| formula | symmetry | theory | mean imaginary dielectric constant ε₂ due to interband transitions at wavelengths of 800 to 2500 nm |
|---|---|---|---|
| strontium aluminum germanide SrAlGe | P6₃/mmc | r2SCAN | 13 |
| Ba4Pd3Au | Pmm2 | r2SCAN | 16 |
| intermetallic Y₂HfAu₆ | C2/m | r2SCAN | 36 |
| intermetallic Sc₄Ru₂PdGa | R-3m | r2SCAN | 47 |
| Tb3ReB7 | Cmcm | r2SCAN | 19 |
| intermetallic Hf₂Pt₂In | P4/mbm | r2SCAN | 34 |
| intermetallic TiMn₅Al₄ | P4/mmm | r2SCAN | 25 |
| hafnium titanium arsenide Hf₃Ti₂As₃ | P6₃/mcm | r2SCAN | 37 |